DFT results

MoPt2Se4STe [P1] by r2SCAN (remark: doubtful: it includes the strain energy of another functional's geometry) => formation enthalpy -0.37 eV per atom
tetragonal Cs$_{2}$I$_{3}$BrF$_{2}$ [#107] by HSE06 => formation enthalpy -1.47 eV per atom